HSE06 + one-dimensional multiphonon theory run on α-quartz silica, substitutional Zr impurity at the Si site neighboring a substitutional Ga impurity at the Si site, net spin 1 μB at charge 0 and 0 μB at charge -1 (remark: the pair isn't bound at some charges; the carrier changes its orbital on the way; from an extrapolated curve; near or past the s-wave limit, so it only shows fast capture; depends on where the coupling is taken; such values missed their lab check badly, and real capture can be far faster) finished: hole trapping cross-section at room temperature, direct multiphonon mechanism, trap charge -1 before capture = 1.2e-13 cm², hole trapping cross-section at 150 K, direct multiphonon mechanism, trap charge -1 before capture = 2e-13 cm², hole trapping cross-section at 450 K, direct multiphonon mechanism, trap charge -1 before capture = 9.3e-14 cm², direct multiphonon hole capture coefficient at room temperature for the defect in charge state -1 = 6.9e-07 cm³/s, activation energy of the hole capture cross section near 300 K for charge state -1 = -0.02 eV
HSEsol run on monoclinic hafnium oxide, H interstitial defect neighboring a substitutional Y impurity at the Hf site, in its lowest form at each charge (remark: not checked against measurements) finished: V_rel (q = 0) = 6.6 Å³, rate of change of formation energy with (001) in-plane biaxial tensile strain at charge 0 = -161 meV/%, strain coefficient of the formation energy for uniaxial stress along [100], tension positive, charge state q = 0 = -48 meV/%